{"formula": "Sc-Pd-Zn compound Sc2PdZn5", "sg": "P21/m, no. 11", "xc": "DFT-PBEsol", "density of states within about 0.4 eV of the Fermi level [states/eV per atom]": 0.458}
{"formula": "Rh", "case": "Sn_Rh, 1-in-27 replacement", "xc": "DFT-r2SCAN", "substitution energy [eV]": -0.6}
{"formula": "In4Al3P2As5", "sg": "P1", "case": "Sn substituting for As (site 2 of 5), 1 in 10", "xc": "DFT-PBEsol", "remark": "doubtful", "substitution energy [eV]": 1.5}
{"formula": "Ta4AlC3 MAX phase", "case": "Na_Ta (3-fold site), dopant: Na, 12.5%", "xc": "DFT-PBEsol", "density of states within about 0.4 eV of the Fermi level [states/eV per atom]": 0.296}
{"formula": "W2SSe2Te", "sg": "P3m1, no. 156", "case": "neutral V_W (next to 3 Se and 3 Te), 24-atom host supercell, chemical potentials taken from the elemental phases", "xc": "SevenNet-0+D3(BJ) (machine-learned potential)", "formation energy [eV]": 1.7}
{"formula": "niobium vanadium boride NbVB", "sg": "I4/mmm, no. 139", "case": "(001) face, 13.0 Å thick film", "xc": "DFT-r2SCAN", "density of states within about 0.2 eV of the Fermi level [states/eV per atom]": 0.694}
{"formula": "Ti-Mo compound Ti4Mo3", "sg": "C2/m, no. 12", "case": "(001) face, 10.4 Å thick film", "xc": "DFT-r2SCAN", "density of states within about 0.2 eV of the Fermi level [states/eV per atom]": 1.086}
{"formula": "thortveitite (Sc2Si2O7)", "case": "Br_O (site 3 of 3), 1-in-21 replacement", "xc": "DFT-PBEsol", "substitution energy [eV]": 6.4}
{"formula": "Mg2Zn2S3Se", "sg": "Pm", "case": "neutral S vacancy (site 3 of 3), 32-atom cell, from the pure elements", "xc": "DFT-PBEsol", "formation energy [eV]": 3.7}
{"formula": "Sr-Zn-Sn compound SrZn2Sn2", "sg": "P21/m, no. 11", "case": "(100) face, 4.7 Å thick film", "xc": "DFT-HSE06", "computed band gap [eV]": 0.0}
{"formula": "titanium molybdenum gallium carbide TiMo3Ga2C2", "sg": "P3m1, no. 156", "case": "(11-20) face, 6.1 Å thick film", "xc": "DFT-PBEsol", "computed band gap [eV]": 0.0}
{"formula": "CrHg5O6", "sg": "C2/c", "case": "Al substituting for Hg (site 1 of 3), 1 in 10", "xc": "DFT-r2SCAN", "mean distance from the doped site to its 2 nearest neighbours [Å]": 1.883, "change in volume per atom [%]": -2.996}
{"formula": "Mg-Rh-Cu-Sn compound MgRhCuSn", "sg": "F-43m, no. 216", "case": "(110) face, 4.4 Å thick film", "xc": "BEEF-vdW", "work function [eV]": 3.9}
{"formula": "Ti2Pt3S5Se5", "sg": "Cm", "case": "sheet, 1 layer", "xc": "DFT-r2SCAN", "remark": "doubtful", "electron affinity [eV]": 5.2}
{"formula": "Sc-Zn-Al compound Sc6ZnAl5", "sg": "Cmmm, no. 65", "case": "(010) face, 21.2 Å thick film", "xc": "DFT (LDA)", "density of states within about 0.2 eV of the Fermi level [states/eV per atom]": 0.545}
{"formula": "TaNb3N4", "sg": "Amm2", "xc": "DFT-r2SCAN", "lattice constant a [Å]": 2.950, "lattice constant b [Å]": 5.759, "lattice constant c [Å]": 10.21}